[DFT-r2SCAN] Ti3Zn2Al in P2/m: calculated electronic band gap = 0.00 eV
[DD-RSH-CAM] Sr6ZrO8 in Fm-3m, at 2 GPa: calculated electronic band gap = 6.85 eV
[WC] Ca3CuAl3Si2 in P-62m: calculated electronic band gap = 0.00 eV
[r²SCAN+D4] ordered In0.5Ga0.5S in R3m, under uniaxial strain of +1% in the [0001] direction, other dimensions fixed: calculated electronic band gap = 1.59 eV